Simulation summary

At the r2SCAN+rVV10 level, the etch step (*Si)2(*SiH)SiH + H2O(g) + H2O(g) → (*Si)2SiH(OH) + *SiH2 + H2O(g) (H2O breaking the Si-Si dimer bond, with a second H2O as the proton's relay) on H-terminated Si(100)-(2×1), one H per dimer atom (simulation cell with a 1.18 nm² cross-section parallel to the surface) shows a Si-O distance at the transition state (a bond that the reaction forms) of 1.80 Å, a O-H distance at the transition state (a bond that the reaction forms) of 1.34 Å, a Si-H distance at the transition state (a bond that the reaction forms) of 2.33 Å, a O-H distance at the transition state (a bond that the reaction breaks, shorter of two) of 0.99 Å, a O-H distance at the transition state (a bond that the reaction breaks, longer of two) of 1.10 Å and a Si-Si distance at the transition state (a bond that the reaction breaks) of 3.52 Å. At the B3LYP-D4/C-PCM level, the fifth transition state in the aqueous cleavage of the Si-N bond of Si(NH2)2F-NHSiH3 (a cluster model of silicon nitride) by HF2⁻ (4 further explicit waters, etchant at 1 mol/L, associative path; at this point: H transfer) shows a Si-N distance (bond to the leaving group) of 2.052 Å and a magnitude of the imaginary frequency of 908 cm-1. At the r²SCAN level, an O self-interstitial adjacent to a H interstitial defect (O$_{i}$–H$_{i}$) in alpha-quartz silicon dioxide (P3$_{2}$21) (net spin moment: 0 μB for charge +1, 1 μB for charge 0, metastable defect configuration for charge 0) (remark: a lower electronic state was found; the carrier changes its orbital on the way; one vibration describes it poorly; from an extrapolated curve; such barriers missed their lab check, and real ones can be far lower) shows a classical capture barrier from the configuration-coordinate curves (electron capture at charge +1) of 0.02 eV. According to RPBE on rescaled rev-vdW-DF2 geometries, P in place of one Sc atom 2.6 Å below the Al/Sc-terminated Al3Sc(111) surface (P relaxes off the site) (remark: the same calculation in rev-vdW-DF2 missed its lab check on pure metals) has a substitution energy (P taken from gaseous PH3 minus 3/2 H2, Sc returned to solid Sc) of 2.18 eV and a segregation energy (from the like site 4.9 Å deep, negative if this site is favored) of -0.53 eV. At the GGA-PBEsol level, calcium- and silicon-codoped wurtzite AlN, with 16.7% and 16.7% of cation sites occupied, respectively ((0001) thin film under +1% biaxial strain, one quasirandom Al$_{32}$Ca$_{8}$Si$_{8}$N$_{48}$ supercell) (remark: not checked against measurements) shows a longitudinal sound speed along c at open circuit of 9.37 km/s. At the PBEsol on r2SCAN geometries level, Ta4N3 (I4/mmm) (an ordered alloy) shows a formation energy of -1.10 eV/atom. At the LAK on r2SCAN geometries level, a Zn atom (neighbours O at 2.01, 2.01, 2.05 and 2.12 Å; nearest metal Ga at 2.68 Å; 2.0 Å from the defect) at an O vacancy (charge +1; the missing O was bonded to 2 Ga and 1 Zn; nearest metals Ga at 1.8 Å, Zn at 2.0 Å, Ga at 2.6 Å, Ga at 3.0 Å and Zn at 3.5 Å) in amorphous InGaZnO$_{4}$ cooled from the melt at 3 K/ps (remark: not checked against measurements; a learned potential made the glass; the isotropic part lacks core polarization; this form is never the stable one in HSE06) shows an isotropic ⁶⁷Zn hyperfine coupling of 31.5 MHz, a principal ⁶⁷Zn hyperfine value (smallest in size) of 27.9 MHz, a principal ⁶⁷Zn hyperfine value (middle in size) of 28.7 MHz and a principal ⁶⁷Zn hyperfine value (largest in size) of 37.9 MHz. According to rev-vdW-DF2//r2SCAN+rVV10, the reaction Hf(NH2)* + 3 F* → Hf vacancy + HfF3(NH2)(g) at a top Hf atom (originally bonded to already come out onto the surface, 6.3 Å from its site, and has 6 F) on fluorinated ($\bar{1}$11) surface of monoclinic HfO$_{2}$ with 18.3 F atoms per nm² (rebuilt surface, 1.31 nm² simulation cell) (remark: not checked against measurements; the surface has many rebuilt forms, and lower ones may exist; the surface is metastable, as it has a lower form) has a desorption energy of the etch product of 2.54 eV. At the RPBE ΔSCF on r2SCAN+rVV10 geometries level, a C atom (in C4F4; bonded to 2 F and C) of reacted hexafluorobutadiene (split into 2 × F (on Al) and C4F4 (on Al and Ni)) on bare NiAl(110) (coverage 1.08 per nm²) (remark: not checked against measurements; other products may be lower) shows a core-level C 1s binding-energy shift (relative to C bonded to 2 F and C in gaseous C4F6, after adding the adsorbate-free surface's work function) of -3.29 eV. At the GGA-PBEsol level, interstitial C in Al3Zr (I4/mmm) (D023 structure) (remark: not checked against measurements) shows a formation energy relative to that of C's most stable site (extreme Al-rich limit, where a native defect costs no energy) of 0.00 eV, a formation energy relative to that of C's most stable site (extreme Zr-rich limit, where a native defect costs no energy) of 0.00 eV and a formation energy relative to that of C's most stable site (chemical potentials midway between their two extremes) of 0.00 eV. According to ωB97X-D3(BJ), gaseous WO2I (name: iododioxotungsten) has a W-O distance (center to ligand) of 1.696 Å, a W-I distance of 2.588 Å, a I-W-O angle of 120 degrees and a O-W-O angle of 111 degrees. According to HSE, an O vacancy in amorphous In-Zn oxide (In:Zn = 1:2) (mean over 8 sites with 2 In + 2 Zn around the O site) (remark: a learned potential made the glass; not checked against measurements) has a lowest single-hop barrier (charge +2, the vacancy moves) of 0.47 eV. According to ωB97M-V//ωB97X-D3(BJ), gaseous SnMe2Et (name: ethyldimethyltin) has a Sn 5p share of the extra electron's orbital in the relaxed anion of 53 %, a Sn 5s share of the extra electron's orbital in the relaxed anion of 22 %, a C 2p share of the extra electron's orbital in the relaxed anion of 14 %, a H 1s share of the extra electron's orbital in the relaxed anion of 6 % and a root-mean-square radius of the extra electron's orbital in the relaxed anion of 2.1 Å. According to r2SCAN+rVV10, a shorted capacitor of wurtzite Al0.67Sc0.33N (0001) between Al(111) electrodes (8 cation planes thick, ordered alloy with zigzag chains of the rarer cation, fcc Al strained to fit the film, abrupt single-domain model, with 1 N removed and 1 O added for each outermost cation at its top interface, polarized away from the top interface) (remark: not checked against measurements) has an out-of-plane polarization in the film's middle as a share of the bulk's of 103 %. According to harmonic transition-state theory on rev-vdW-DF2, the reaction Ni(CH2CHCH2)(Cp)* → Ni(CH2CHCH2)* + (Cp)* on Si-terminated NiSi2(111) (remark: this method missed its lab check on barriers; DFT didn't follow the whole path) has a log10 of the forward rate constant in s⁻¹ (200 °C) of 8.6, a log10 of the forward rate constant in s⁻¹ (300 °C) of 9.4, a log10 of the forward rate constant in s⁻¹ (400 °C) of 10.0, a log10 of the backward rate constant in s⁻¹ (300 °C, per site at unit coverages) of -2.2 and a log10 of the reaction probability per collision from the gas (300 °C) of 0.0. At the r2SCAN-D4//ωB97X-D3(BJ) level, gaseous IrI3⁺ (quartet, cation of: iridium triiodide) (remark: a ground state's spin is unsure) shows an electronic energy of the doublet relative to the quartet of 0.29 eV. At the PBEsol + defect scattering theory level, Al on Rh's site in RhSi (Pnma) (remark: not checked against measurements; only the initial slope, as a whole at.% may add far less; may not be converged with the cell's size) shows a residual resistivity in the dilute limit (averaged over directions) of 168 μΩ cm per at.%. According to r²SCAN, an O atom (bonded to 2 Ga and 1 Zn; to 3 Ga and 1 Zn without the defect; 4.00 Å from the defect) at interstitial H (charge -1; as a hydroxyl; nearest metals Ga at 2.4 Å, Ga at 2.4 Å, Zn at 2.9 Å, Ga at 2.9 Å and Ga at 3.3 Å) in a-GaZnO (Ga:Zn = 5:1) (remark: such values missed their lab check; a learned potential made the glass; metals trap two of the electrons, and in HSE06 such forms are almost never as stable as charge +1) has a quadrupole coupling C_Q of ¹⁷O of 4.22 MHz and a field-gradient asymmetry η of 0.42. According to RPBE//r2SCAN+rVV10, the initially bare anatase TiO$_{2}$(101) surface at an adsorbed HBr coverage of 7.8 nm⁻² (simulation cell with a 1.16 nm² cross-section parallel to the surface) (remark: a rebuilt layer, which a real surface needn't reach) has a shift of the vacuum level from the unmodified surface (against the potential deep in the slab) of 0.97 eV. According to PBEsol + Boltzmann transport with a constant mean free path, ScPtP (scandium platinum phosphide) (Pnma) (relaxed using the r2SCAN functional, b the shortest axis and c the longest) (remark: the same calculation in r2SCAN missed its lab check) has an ordinary weak-field Hall coefficient at 295 K (negative if electron-like) (field along a) of 59.2 ×10⁻¹⁰ m³/C, an ordinary weak-field Hall coefficient at 295 K (negative if electron-like) (field along b) of 35.1 ×10⁻¹⁰ m³/C, an ordinary weak-field Hall coefficient at 295 K (negative if electron-like) (field along c) of -0.274 ×10⁻¹⁰ m³/C and an ordinary weak-field Hall coefficient at 295 K (negative if electron-like) (averaged over directions) of 31.4 ×10⁻¹⁰ m³/C. According to rev-vdW-DF2, the F-transfer step from adsorbed AlF$_{3}$ to the Mo(321) surface, AlF$_{3}$* → AlF$_{2}$* + F* (remark: this method missed its lab check) has an activation barrier from the adsorbed reactant of 0.33 eV and an energy of the transition state relative to the gas-phase reactant of -2.32 eV. At the LDA on r2SCAN+rVV10 geometries level, a free-standing (10$\bar{1}$0)-cut membrane of corundum-structured Al$_{2}$O$_{3}$ (R$\bar{3}$c) comprising 12 cationic layers (top and bottom surfaces each with 2 H$_{2}$O added per 62 Å², Miller indices of the 4.8 × 4.8 × 13.0 Å cell) (remark: not checked against measurements; sensitive to the arrangement of H) shows a magnitude of the difference between its faces' vacuum levels of 0.00 eV. According to r²SCAN, an extra O atom in amorphous W36Si14N50 (in one cell, at the most stable site, with nearby atoms Si 1.60, Si 1.65, W 2.65 Å away, without zero-point energy) (remark: not checked against measurements; a learned potential made the glass) has a solution energy at the most stable site (per atom, from triplet O2 gas) of -4.30 eV. According to scalar-relativistic MP2, an isolated Na⁰–Ga⁰ atom pair (b = 0 trajectory on the lowest electronic state found, as a function of relative translational energy) (remark: not checked against measurements) has a distance of closest approach (at 1 eV) of 2.083 Å, a distance of closest approach (at 3 eV) of 1.803 Å, a distance of closest approach (at 10 eV) of 1.432 Å, a distance of closest approach (at 30 eV) of 1.136 Å, a distance of closest approach (at 100 eV) of 0.876 Å and a distance of closest approach (at 300 eV) of 0.657 Å. At the transition-state theory on optB88-vdW//r2SCAN+rVV10 level, MoO2Cl2 adsorbed on a full inhibitor layer of acetylacetone (enol) (bound by Hacac + OH* → C5H7O2* + H2O; 3.0 per nm²) on hydroxylated monoclinic ZrO$_{2}$($\bar{1}$11) with 4.5 bridging OH nm⁻² (in-plane cell area 1.33 nm², pressure of the gas 10 Pa) (remark: not checked against measurements; with estimated vibrations) shows a log10 of the equilibrium fractional coverage by the intact molecule, ignoring reactions (400 °C) of -9.1. At the r2SCAN+rVV10 level, the perovskite compound GdScO$_{3}$ ((001) film, -3% epitaxial strain, P21/m structure) (remark: not checked against measurements; 4f levels left out) shows a share of O in the valence band edge of 0.95, a share of Sc in the conduction band edge of 0.75, a share of Gd in the conduction band edge of 0.16 and a share of O in the conduction band edge of 0.09. At the HSE06-D3(BJ) on r2SCAN+rVV10 geometries level, a bilayer of WSSe (S-W-Se from the bottom) on MoSSe (S-Mo-Se from the bottom) in AbA CbC stacking (atomic planes listed from the bottom, A/B/C for anions, layers strained to share one in-plane unit cell) (remark: not checked against measurements; sensitive to the layer spacing, which this method didn't relax) shows an energy relative to AbA BaB stacking of 26.59 meV per unit cell. According to GGA-PBEsol, rock salt AlN with Be on 4.17% of the cation sites and Hf on 4.17% of the cation sites (stress-free, one quasi-random Al44Be2Hf2N48 cell) (remark: the same calculation in r2SCAN+rVV10 missed its lab check) has an energy relative to the wurtzite phase of 208.2 meV per formula unit. At the scalar-relativistic r2SCAN level, an isolated pair of neutral Cl and Ba atoms (lowest electronic state found, the interaction energy over the bare nuclei's repulsion) (remark: not checked against measurements) shows a screening function (2 Å apart) of -7.67e-05 and a screening function (2.2 Å apart) of -0.000538. At the PBE0-D3(BJ) level, the gas-phase reaction SiI3OC(CH3)(CHC(CH3)(O)) → CH3CCC(CH3)O + SiI3OH shows a magnitude of the transition state's imaginary frequency of 1118 cm-1, a C-H distance in the transition state (breaking bond) of 1.197 Å, a C-O distance in the transition state (breaking bond) of 2.251 Å and a O-H distance in the transition state (forming bond) of 1.517 Å. At the ωB97X-D3(BJ) level, gaseous PH2(NH2) (name: aminophosphine) shows a Hirshfeld charge on the P atom of 0.08 e, a Hirshfeld charge on each lone H on the central P of -0.03 e and a Hirshfeld charge on the amido ligand of -0.04 e. At the DD-PBE0 on HSE06 geometries level, substitutional Mg (MgC) in diamond (carbon) (charge -1, spin 1/2, about C3v symmetry, nucleus: C with 4 C at 1.52 to 1.55 Å, 2.29 Å from the atom with the most spin, mean of 3 alike) shows an isotropic ¹³C hyperfine coupling a of 32.9 MHz, an axial ¹³C hyperfine coupling b (A∥ = a + 2b) of 5.49 MHz and a net spin on the atom (in its Voronoi cell) of 0.042 electrons.